formula  space group  case  theory  remark  result  observed
SbNO  I212121  -  HSE06  -  bulk modulus K 25 GPa  -
Co4CuPd  P-6  -  HSE06  -  total magnetic moment per atom 1.37 μ_B/atom  -
CuMoO4  C2/c  -  HSE06  doubtful: it includes the strain energy of another functional's geometry  E_form -1.42 eV/atom  CuMoO4 (P-1): formation enthalpy -225 kcal/mol (298 K)
HfCrRuAl  F-43m  +1.6% biaxial strain in the (111) plane  PBEsol  -  highest spin magnetic moment among all atomic sites 2.783 μ_B; E_strained − E_unstrained 8.488 meV per atom; average in-plane stress (tensile positive) 5.640 GPa  -
GeMn7  Fm-3m  -  LDA (VWN)  -  density of electronic states g(E) within roughly 0.2 eV on either side of the Fermi level 1.896 states/eV per atom; spin polarisation of the electronic states near the Fermi level 4.12 %; highest spin magnetic moment among all atomic sites 3.022 μ_B  -
CoSbU  F-43m  -  r²SCAN  doubtful  E_form -0.39 eV/atom  -
CO2  P42/mnm  -  evGW0@PBEsol  -  calculated energy gap 10.98 eV  -
Ga4AlB3Sb8  Pmm2  -  PET-OMat-S (machine-learned potential)  -  bulk modulus K 58 GPa  -
MnPd11  Immm  +1.6% (001) biaxial strain  PBEsol  not the ground state  total magnetic moment per atom 0.43 μ_B/atom  -
CuMgSTe  P4/mmm  under 1.5 GPa  r²SCAN  -  refractive index at a wavelength of 589 nm 1.232; extinction coefficient at 589 nm 0.811; refractive index at a wavelength of 193 nm 2.056; extinction coefficient at 193 nm 1.700  -
BiFe2NSbSr2  Cm  -  r²SCAN  doubtful: it includes the strain energy of another functional's geometry  E_form -0.57 eV/atom  -
ClI2Li3  Imm2  -  r²SCAN  -  E_form -1.69 eV/atom  -